DFT results

TaMn2Fe6 (space group Imm2), (121) surface; r2SCAN; surface formation energy: 2.5 J m⁻²
TiMo6Mn (space group R-3m), (41-50) slab; PBEsol; surface formation energy: 3.2 J m⁻²
Co3Cu5 (space group R-3m), (0001) slab; r2SCAN; surface formation energy: 1.7 J m⁻²
Mn3B4 (space group Immm), (114) slab; r2SCAN; surface formation energy: 2.4 J m⁻²
Pd2HgPb (space group Fm-3m), (110) surface; r2SCAN; surface formation energy: 0.7 J m⁻²
MoN9 (space group I4/m), (120) slab; r2SCAN; surface formation energy: 0.0 J m⁻²
Pd8Sb (space group I4/mmm), (110) slab; r2SCAN; surface formation energy: 1.5 J m⁻²
K2BaSnTe4 (space group I-42m), (211) slab; r2SCAN+rVV10; surface formation energy: 0.4 J m⁻²
YbSc2S4 (space group Pnma), (101) slab; r2SCAN; surface formation energy: 0.7 J m⁻²
LuMn4C4 (space group I4/m), (130) slab; r2SCAN; surface formation energy: 1.6 J m⁻²
Cu3BeTe4 (space group I-42m), (110) slab; r2SCAN+rVV10; surface formation energy: 0.5 J m⁻²
Cs2KAs (space group F-43m), (111) surface; r2SCAN (remark: may be polar); surface formation energy: 0.2 J m⁻²
SrNi5P3 (space group Cmcm), (113) surface, no spin; r2SCAN; surface formation energy: 1.3 J m⁻²
HfWSi (space group Pnma), (112) slab; r2SCAN; surface formation energy: 2.6 J m⁻²
ZrNb2N2 (space group P63/mmc), (10-12) slab; r2SCAN; surface formation energy: 2.3 J m⁻²
NbP (space group I41md), (107) surface; r2SCAN; surface formation energy: 2.4 J m⁻²
YMgZrN3 (space group Cmcm), (023) surface; r2SCAN; surface formation energy: 0.6 J m⁻²
SrCdInSb2 (space group R-3m), (0001) slab; r2SCAN+rVV10; surface formation energy: 0.5 J m⁻²
La4Fe6O15 (space group Cm), (22-1) slab; r2SCAN (remark: may be polar); surface formation energy: 1.1 J m⁻²
L21 ScPt2Sn, (110) slab; r2SCAN; surface formation energy: 1.0 J m⁻²
V9TlSn2 (space group P-3c1), (11-21) slab; r2SCAN; surface formation energy: 2.0 J m⁻²
YFeSi2 (space group Cmcm), (010) slab, treated as non-magnetic; PBEsol; surface formation energy: 1.6 J m⁻²
anti-Ruddlesden-Popper Ca4Sb2O (space group I4/mmm), (001) surface; r2SCAN+rVV10; surface formation energy: 0.6 J m⁻²
MnPdGa (space group P63/mmc), (10-12) slab; r2SCAN; surface formation energy: 1.3 J m⁻²
PdTi2O6 (space group Cmmm), (130) slab; r2SCAN; surface formation energy: 1.2 J m⁻²
TlCu2AsS4 (space group I-42m), (101) surface; r2SCAN+rVV10 (remark: perhaps lowered by a distortion); surface formation energy: 0.2 J m⁻²
SrBeSi5 (space group Cmc21), (111) slab; r2SCAN; surface formation energy: 1.0 J m⁻²
alpha-As2Te3 (space group C2/m), (201) slab; r2SCAN+rVV10; surface formation energy: 0.2 J m⁻²
Fe4Rh3Pd (space group P4/mmm), (111) slab; r2SCAN; surface formation energy: 2.0 J m⁻²
Mg3Co2 (space group P4132), (210) slab; r2SCAN; surface formation energy: 1.1 J m⁻²
MgSc2Se4 spinel, (100) slab; r2SCAN; surface formation energy: 0.5 J m⁻²
delta3-MoN, (10-10) slab; r2SCAN; surface formation energy: 2.3 J m⁻²